Calculated properties

We ran RPBE//r2SCAN+rVV10 on a neutral Sb atom on N's site in clean GaN(11-20) (1.14 nm² cell) (remark: r2SCAN+rVV10 missed its lab check; includes a rearrangement of the surface) and found that its subsurface segregation energy from the fifth to the second atomic plane (negative if favourable) is -1.31 eV and its segregation energy from the fifth to the third atomic layer (negative if favorable) is -0.52 eV.